| formula | space group | method | net magnetization [μB per atom] |
|---|---|---|---|
| Cu2CdSnSe2S2 | C2 | hybrid DFT (HSE06) | 0.00 |